Simulation summary

## amorphous SiO<sub>2</sub> surface bearing 4.1 OH groups per nm², reaction C3H9OSi* + H* → C3H10OSi at a full inhibitor layer of (dimethylamino)trimethylsilane (bound by SiMe3(NMe2) + H* → SiC3H9* + C2H7N; 2.8 per nm²), simulation cell cross-section 1.45 nm²
rev-vdW-DF2//r²SCAN+rVV10 results
remark: r2SCAN+rVV10 missed its lab check on layers' densities and losses; one patch of a glass that a learned potential made; the slab has a lower form
ΔE<sub>rxn</sub> to the adsorbed products: 1.33 eV
reaction energy with products at infinite separation: 1.95 eV
E<sub>des</sub> of the gaseous product: 0.62 eV

## CHCHCHCH* dissociation into CHCHCH* and CH* on the N/Ti-terminated TiN(100) surface
optB88-vdW//rev-vdW-DF2 results
remark: not checked against measurements
energy of reaction with all species adsorbed separately: 1.45 eV

## clean InAs (110) facet, reaction Bi (adatom) + As (top layer) → Bi (top layer) + As (adatom) (an adatom's exchange into the top layer), periodic surface cell, 1.57 nm²
RPBE//r²SCAN+rVV10 results
remark: not checked against measurements
ΔE<sub>rxn</sub>: 0.56 eV
reaction energy for forming the product at the most favourable site found: 0.51 eV

## elementary step CHCHC(O)CHCHC* + O* → CCHCHC(O)CHC* + OH* on Mo(110)
optB88-vdW//rev-vdW-DF2 results
remark: not checked against measurements
energy of reaction with all species adsorbed separately: 0.90 eV